First-principles data

## SrCaPd2Ga4Si2 [C2]
PET-OMat-S (machine-learned potential) results
Hill shear modulus: 29.56 GPa
VRH-averaged elastic modulus E: 77.64 GPa
highest Γ-point phonon frequency of the simulation cell: 316.7 cm-1
E_mix (ref. CaPdGa2Si and SrPdGa2Si, both Imm2): 3.328 meV per atom
isotropic Poisson ratio (VRH): 0.313
longitudinal wave speed cL in a polycrystal: 4.330 km s⁻¹

## Y2ZrZn3 [P-3m1, #164], V_Y^{0} defect, 36-atom supercell, elemental reference states
r2SCAN meta-GGA results
formation energy E_f: 2.16 eV

## Sn2Si5C [Cm, #8]
PET-OMAD-S (machine-learned potential) results
E_f: 0.21 eV atom⁻¹

## SrSiV2O8 [P-3, #147]
DFT (PBEsol) results
length of lattice vector a: 5.295 Å
unit-cell parameter c: 6.571 Å
ρ: 3.596 g/cm³
average nearest-neighbor distance ⟨dNN⟩: 1.779 Å
mean V–neighbor distance (4 nearest neighbors): 1.707 Å